| Formula | Case | Functional | Remark | Stable charge across the gap of Si [e] |
|---|---|---|---|---|
| N_Si associated with H near the interface between SiO2 and Si(001), model 2 | at a depth of 8.3 Å in the Si from interface 1 | r²SCAN | one site in one model; shallow levels aren't counted; the passivant doesn't stay bonded at the defect | 0.00 |